Calculated properties

We ran harmonic transition-state theory on RPBE//rev-vdW-DF2 on the surface reaction Rh(CH₂CHCH₂)₂* + O* ⟶ Rh(CH₂CHCH₂)* + CH₂CHCH₂O* on the Rh(111) slab (remark: only an estimate, as no saddle converged) and found that its log10 of the forward rate constant in s⁻¹ (200 °C, per site at unit coverages) is -1.0, its log10 of the forward rate constant in s⁻¹ (300 °C, per site at unit coverages) is 1.4, its log10 of the forward rate constant in s⁻¹ (400 °C, per site at unit coverages) is 3.1 and its log10 of the backward rate constant in s⁻¹ (300 °C, per site at unit coverages) is 4.1.
When the vacancy-hydrogen pair (Vac_Ca–Hᵢ) in fluorite calcium fluoride (charge -1) is calculated with DFT (r2SCAN) (remark: such values missed their lab check, which had only other elements), the initial-state F 1s binding-energy shift from the perfect crystal (one atom 1.5 Å from the defect's centre) is 0.88 eV, the initial-state F 1s binding-energy shift from the perfect crystal (one atom 1.6 Å from the defect's centre) is 0.54 eV, the initial-state F 1s binding-energy shift from the perfect crystal (mean over 4 atoms 2.7 Å from the defect's centre) is -1.15 eV, the initial-state Ca 2p binding-energy shift from the perfect crystal (one atom 3.2 Å from the defect's centre) is -0.16 eV, the initial-state F 1s binding-energy shift from the perfect crystal (mean over 2 atoms 3.2 Å from the defect's centre) is -1.29 eV and the initial-state Ca 2p binding-energy shift from the perfect crystal (mean over 2 atoms 3.5 Å from the defect's centre) is -0.39 eV.
When the gas-phase dissociative ionization e⁻ + SiH3(nPr) → SiH3⁺ + nPr + 2 e⁻ is calculated with B2GP-PLYP-D3(BJ)//ωB97X-D3(BJ) (remark: not checked against measurements), the thermochemical threshold energy at 0 K is 11.54 eV.
When the band of the Si-O stretch of OH bonded to Si (mixed with the bend of OH bonded to Si; motion of the slab's own bonds; 4 modes per cell) at the reacting site before the step O-H* + Ru(EtCp)(dmpd) → O-Ru(EtCp)* + Hdmpd (dmpd = 2,4-dimethylpentadienyl) on hydroxylated α-cristobalite SiO₂(101) (single silanols, 4.9 OH/nm²) (1.6 nm² cell) is calculated with rev-vdW-DF2 (remark: not checked against measurements), the infrared intensity (per cell, field normal to the surface) is 320 km/mol.
When free-standing α-Ga₂O₃ in the corundum structure (R-3c, (11-20) slab, thickness = 3 cation layers) (indexed on a 5.0 × 5.0 × 13.4 Å cell, bare) is calculated with r2SCAN+rVV10 (remark: not checked against measurements; it may have no barrier to the lower form; only metastable), the mean cation Bader charge in cation layer 1 (counted from the surface, mean of both faces) is 1.91 e and the mean cation Bader charge in cation layer 2 (counted from the surface, mean of both faces) is 1.96 e.
When the gas-phase dissociation PCl2(NHMe)⁻ (in loosely held pieces) → PCl(NHMe) + Cl⁻ is calculated with ωB97M-V//ωB97X-D3(BJ) (remark: not checked against measurements), the dissociation energy at 0 K is 0.96 eV.
We ran B2GP-PLYP-D3(BJ)//ωB97X-D3(BJ) on FeOF⁺ formation from gas-phase FeOF₂ (e⁻ + FeOF₂ → FeOF⁺ + F + 2e⁻) (remark: not checked against measurements; spin-contaminated; an electronic state is unsure; a ground state's spin is unsure) and found that its thermochemical threshold energy at 0 K is 13.74 eV.
We ran RPBE on hcp hafnium and found that its lattice constant a is 3.234 Å and its lattice constant c is 5.113 Å. In the lab, it shows a = 3.2, c = 5.06 Å (hexagonal).
We ran r2SCAN+rVV10 on an m-HfO₂ (111) slab in vacuum (P21/c, 5 cation layers) (at +3% biaxial strain, bare) (remark: this method missed its lab check) and found that its change from the bulk in the spacing between cation layers 1 and 2 (counted from the surface, mean of both faces) is -0.4 % and its change from the bulk in the spacing between cation layers 2 and 3 (counted from the surface, mean of both faces) is 0.1 %.
We ran r2SCAN+rVV10//rev-vdW-DF2 on the elementary step NH₂* + * → NH* + H* on Ru(10-15) (remark: not checked against measurements) and found that its reaction energy (each species adsorbed separately) is -0.09 eV.
We ran DFT (r2SCAN) on Cl substituting for Co at the coincidence interface of B20 CoSi(001) with Ta-terminated WC-type TaN(0001) (one solute atom per 1.54 nm², matched at 8:21 surface cells, rotated by 0°, TaN strained by -0.5% and -1.5%) (remark: not checked against measurements; an idealized interface, with no sites tried inside the TaN; the host has moments that may be an artifact; the interface was relaxed in a higher electronic state) and found that its segregation energy from a substitutional site in bulk CoSi (negative if bound) (most stable site) is -3.30 eV.
When antisite nitrogen on the gallium sublattice (N_Ga) in hexagonal gallium nitride (charge +3, spin 1/2, about Cs symmetry, nucleus: Ga with 4 N at 1.93 to 1.97 Å, 4.96 Å from the atom with the most spin) is calculated with hybrid DFT (HSE06) (remark: rough, as it's sensitive to the k-mesh; the isotropic part lacks core polarization), the principal ⁶⁹Ga hyperfine value (smallest in size) is -3.20 MHz, the principal ⁶⁹Ga hyperfine value (middle in size) is -4.31 MHz and the principal ⁶⁹Ga hyperfine value (largest in size) is -4.33 MHz.
When the gas-phase dissociative electron attachment e⁻ + CH3CO → CH2=C=O + H⁻ (parent molecule: acetyl radical) is calculated with CCSD(T)//ωB97X-D3(BJ) (remark: not checked against measurements), the thermochemical threshold energy at 0 K is 1.08 eV.
When the reaction SiCl3CH2CHCH2* → CH2CHCH2* + SiCl3* on Ni/Si-terminated NiSi(111) is calculated with optB88-vdW//rev-vdW-DF2 (remark: not checked against measurements), the reaction energy (each species adsorbed separately) is -0.96 eV.
We ran HISS on amorphous indium gallium zinc oxide (In:Ga:Zn = 10:1:1 in atomic ratio) with interstitial hydrogen (177-atom sample no. 2, Fermi level at the conduction band minimum, against ½H2) (remark: a learned potential made the glass; not checked against measurements) and found that its formation energy at the most stable site (charge +1) is -1.66 eV and its formation energy at the most stable site (charge -1, counting only the hydride at -1) is 0.13 eV.
We ran hybrid DFT (HSE06) on an O vacancy (charge +1; the missing O was bonded to 3 In; nearest metals In at 2.0 Å, In at 2.1 Å, In at 2.5 Å, Zn at 3.4 Å and Ga at 3.5 Å) in amorphous mixed oxide of indium, gallium and zinc in the atomic proportions 2:3:1 (remark: not checked against measurements; a learned potential made the glass) and found that its energy relative to the mean of the two neighbouring charge states (positive if this form is never stable) is 0.77 eV.
When gaseous RuMeCl3 (name: trichloro(methyl)ruthenium) is calculated with r2SCAN-D4//ωB97X-D3(BJ) (remark: not checked against measurements; a ground state's spin is unsure), the vertical ionization energy is 8.74 eV, the adiabatic ionization energy is 8.68 eV, the vertical electron affinity is 2.32 eV, the adiabatic electron affinity is 3.00 eV and the anion vertical detachment energy is 3.06 eV.
When a CuInP2S6-type monolayer of CuInP2Se6 (relaxed from a polar start, dipole pointing up) is calculated with DFT-PBEsol (remark: not checked against measurements), the calculated band gap is 1.00 eV.
When the reaction O-H* + ZnEt2 → O-ZnEt* + C2H6 (first ligand exchange) on amorphous InGaZnO₄ with 6.9×10¹⁴ OH/cm² (1.16 nm² cell) is calculated with r2SCAN+rVV10 (remark: one patch of a glass that a learned potential made), the Bader charge of the reacting H atom at the transition state is 0.42 e, the Bader charge of the reacting Zn atom at the transition state is 1.00 e and the Bader charge of the reacting C atom at the transition state is -0.37 e.
When Sc-doped GaN in the planar-constrained layered hexagonal phase (16.7% overall cation substitution, dopants only in every other (0001) plane) (stress-free, Ga40Sc8N48 cell) is calculated with HSE06 on r2SCAN+rVV10 geometries (remark: not checked against measurements), the highest filled level relative to the wurtzite phase's (aligned at the anions) is 0.77 eV and the lowest empty level relative to the wurtzite phase's (aligned at the anions) is -0.29 eV.
When Au_5 cluster on the bare WC(0001) surface with W as the outermost layer (lowest form found, unreacted with the surface) is calculated with DFT-PBEsol (remark: the same calculation in r2SCAN+rVV10 missed its lab check; a larger cell may hold a lower, longer shape), the binding energy per atom against isolated adatoms (positive if bound) is 0.11 eV, the energy to detach one atom as an isolated adatom is 0.19 eV, the energy per atom relative to the bulk metal is -0.43 eV, the binding energy per atom against free atoms (positive if bound) is 4.16 eV and the energy to split into adsorbed clusters of 3 and 2 atoms is 0.37 eV.
We ran DFT (r2SCAN) on an In atom (with a share of the trapped electrons; neighbours O at 2.10, 2.16, 2.23 and 2.34 Å; nearest metal In at 2.74 Å; 4.59 Å from the defect) at interstitial H (charge -1; as a hydroxyl; nearest metals Ga at 2.5 Å, In at 2.6 Å, In at 2.7 Å, Ga at 2.8 Å and In at 3.1 Å) in amorphous In-Ga-Zn oxide (In:Ga:Zn = 4:1:1) (remark: not checked against measurements; a learned potential made the glass; metals trap two of the electrons, and in HSE06 such forms are almost never as stable as charge +1; includes a lasting rearrangement of the glass; without the cell's charged background, about 0.2 eV higher per unit of positive charge; with the core hole its sign may differ) and found that its initial-state In 1s binding-energy shift (relative to its element's mean in the defect-free film) is 0.27 eV and its initial-state In 1s binding-energy shift (relative to the same atom without the defect) is -0.02 eV.
When carbon at an interstitial site (Cᵢ) in Al₇BN₈ [#8] (an ordered alloy) is calculated with r2SCAN with HSE06 band edges (remark: a lower state may be missing; an unsure finite-size correction; the host's gap may be too narrow), the transition level above valence band (+4/+2) is 1.23 eV and the transition level below conduction band (+4/+2) is 3.86 eV.
When SiCl₄ on O-precovered W(110) (half monolayer, threefold hollows, 2×1 periodicity) (coverage 0.88 per nm², intact) is calculated with r2SCAN+rVV10 (remark: not checked against measurements; at best metastable, as a reacted form is lower in r2SCAN+rVV10), the adsorption energy (negative if bound) is -0.52 eV.